Calculations on a (101)-oriented surface of Ni2B in No. 140 (d_slab = 8.1 Å) with MACE-MPA-0 (machine-learned potential) yield a surface energy of 2.85 J m⁻².
With DFT-r2SCAN, we obtain for a (11-20)-oriented surface of BeZn2S2Se in No. 156 (d_slab = 3.7 Å) an electron affinity of 2.75 eV.
With DFT (LDA), we obtain for Rh2CdPbGe2 in No. 8 a ΔE_f of -0.17 eV per atom.
Calculations on a 2D slab of Sn3S2Se4 in No. 12 (1L nanosheet) with PBE+D3(BJ) (remark: doubtful) yield a conduction-band effective mass of 0.34 m0.
With DFT-PBE, we obtain for Mg4SnSiGe2O12 in No. 1 (remark: doubtful: it includes the strain energy of another functional's geometry) a ΔE_f of -1.96 eV per atom.
With DFT-PBEsol, we obtain for GaAl5P6 in No. 156 a calculated largest energy gap near the Fermi level of 1.595 eV and a calculated energy gap between occupied and unoccupied states of 1.595 eV.
With revTPSS, we obtain for a (10-10)-oriented surface of CsCdBr3 in No. 194 (d_slab = 19.8 Å) (remark: doubtful: it includes the strain energy of another functional's geometry) a surface energy of 0.06 J m⁻².
Calculations on copper replacing ruthenium (CuRu) (next to 8 Ga) in Ru6Ga5Al in No. 47 (Cu doping level: 16.7%) with DFT-PBE yield an a-axis lattice constant of 3.065 angstrom, a b-axis lattice constant of 6.051 angstrom, a unit cell dimension c of 8.961 angstrom, a ⟨d_NN⟩ (dopant site, 8-fold coordination) of 2.699 angstrom and a relative change in mean atomic volume of 0.279 %.